1. RhNiAl2 (P4/mmm), (110) surface, 8.4 Å film: DFT-PBE surface energy 1.60 J/m2
2. Ru₂Ni(112̄0) (P3̄m1), 5.3 Å thin film: DFT-PBE (remark: doubtful: it includes the strain energy of another functional's geometry) surface energy 2.57 J/m2
3. NbAsP(100) (C2/m), 4.0 Å thin film: MACE-MPA-0 (machine-learned potential) surface energy 1.42 J/m2
4. CdAg(112̄0) (P6̄m2), 9.0 Å thin film: MACE-MPA-0 (machine-learned potential) surface energy 0.65 J/m2
5. NiAl5 (Cmmm), (100) surface, 3.9 Å film: revPBE (remark: doubtful: it includes the strain energy of another functional's geometry) surface energy 1.12 J/m2
6. CrTiHfN₃(110) (I4mm), 8.6 Å thin film: MACE-MPA-0 (machine-learned potential) surface energy 1.15 J/m2
7. rock-salt AgCl (Fm-3m), (001) surface, 21.8 Å film: DFT-r2SCAN surface energy 0.23 J/m2
8. γ-MoC(112̄0), 7.2 Å thin film: DFT-PBEsol surface energy 3.74 J/m2
9. Cu (Fm-3m), (111) surface, 12.6 Å film: DFT-PBE surface energy 1.26 J/m2; vs expt.: Cu (Fm-3m): mean surface energy = 1.72 J/m² (polycrystal)
10. B1 ScP(001), 15.9 Å thin film: DFT-PBE surface energy 0.75 J/m2
11. AgCrS₂(112̄0) (R3m), 7.1 Å thin film: DFT-r2SCAN (remark: doubtful: it includes the strain energy of another functional's geometry) surface energy 0.74 J/m2
12. CSi3 (P3m1), (11-20) surface, 5.1 Å film: DFT-PBEsol surface energy 1.05 J/m2
13. ordered MgSn₀.₅Si₀.₅N₂(100) (I4̄), 11.8 Å thin film: DFT-PBEsol surface energy 2.89 J/m2
14. ordered Mg₀.₂Cd₀.₄Zn₀.₄Te(112̄0) (R3m), 6.7 Å thin film: DFT (LDA) (remark: doubtful: it includes the strain energy of another functional's geometry) surface energy 0.44 J/m2
15. rock-salt HfN(001), 11.3 Å thin film: MACE-MPA-0 (machine-learned potential) surface energy 1.38 J/m2
16. monoclinic GaAlO₃(100), 17.5 Å thin film: DFT (LDA) (remark: doubtful: it includes the strain energy of another functional's geometry) surface energy 0.97 J/m2
17. PbGeCSi(112̄0) (R3m), 7.7 Å thin film: PET-OMat-S (machine-learned potential) surface energy 0.79 J/m2
18. MgSn2O3 (P21/m), (010) surface, 4.0 Å film: DFT (LDA) (remark: doubtful: it includes the strain energy of another functional's geometry) surface energy 0.53 J/m2
19. RhPt(110) (P4/mmm), 5.8 Å thin film: DFT-PBEsol surface energy 2.48 J/m2
20. wurtzite HgS(101̄0), 10.8 Å thin film: PET-OMat-S (machine-learned potential) surface energy 0.14 J/m2
21. Ta3CN2 (Amm2), (010) surface, 13.8 Å film: PET-OMAD-S (machine-learned potential) surface energy 3.19 J/m2
22. IrCoSi₂(100) (P2₁), 9.1 Å thin film: PET-OMAD-S (machine-learned potential) surface energy 2.31 J/m2
23. sphalerite-type CdTe(110), 11.5 Å thin film: DFT-PBE (remark: doubtful: it includes the strain energy of another functional's geometry) surface energy 0.28 J/m2
24. rock-salt CrTe(001), 11.4 Å thin film: BLYP (remark: doubtful: it includes the strain energy of another functional's geometry) surface energy 0.10 J/m2